Crystal & Symmetry & Functional & Remark & Result \\
\hline
KHg(SO4)2 & P-3 & r²SCAN & - & magnetisation 0.067 T; spin polarisation at Fermi level -100 % \\
SrMg2Ir & Cmcm & r²SCAN & - & wavelength (dip in reflectance) 480 nm; reflectance (dip in reflectance) 51 % \\
LaFe₂SiB & I4mm & r²SCAN & - & electrons per atom (filled shells, La 5d) 2.2; band centre from the Fermi level (filled shells, La 5d) -2.66 eV; electrons per atom (filled shells, La 4f) 0.2; band centre from the Fermi level (filled shells, La 4f) -1.82 eV; electrons per atom (filled shells, Fe 3d) 6.8; band centre from the Fermi level (filled shells, Fe 3d) -2.59 eV \\
Y2Co5B4 & Fmmm & r²SCAN & - & interband ε2 (3 eV) 11; interband ε2 (5 eV) 8.2 \\
RbK₂InCl₄ & P2/m & r²SCAN+rVV10 & - & formation energy -1.94 eV per atom \\
Ca₂RhIr₃P₄ & P4̄m2 & r²SCAN & metallic, and in good metals electrons carry most of the heat & bulk over shear modulus 2.66; longitudinal sound speed 5.29 km/s; transverse sound speed 2.65 km/s; mean sound speed 2.97 km/s; Debye temperature 350 K; minimum lattice thermal conductivity 0.92 W/(m K) \\
C₆H₂₀BGaO & P1̄ & r²SCAN+rVV10 & - & hole mass (at 25° from [1−10]) 14 m_e; hole mass (at 11° from [111]) 16 m_e; hole mass (at 13° from [10−1]) 44 m_e \\
Ag(HF₂)₂F₂ & C2/m & r²SCAN+rVV10 & - & energy above hull 56 meV/atom; cohesive energy 2.69 eV/atom; density 3.66 g/cm³ \\
V₂Co₂GaSb & I4̄2d & HSE06 & - & computed band gap 1.36 eV \\
Ni3Pt4Al2 & C2/m & r²SCAN & - & volume 13.3 Å³ per atom \\
LiSc₂SbO₆ & R3 & r²SCAN & - & nearest neighbours (Sb–O) 1.97 Å; nearest neighbours (Li–O) 2.03 Å; nearest neighbours (Sc–O) 2.05 Å \\
FrAsS₃ & Immm & r²SCAN+rVV10 & - & mean Bader basin volume (Fr) 40.7 Å³; mean Bader basin volume (As) 14.9 Å³; mean Bader basin volume (S) 33.9 Å³ \\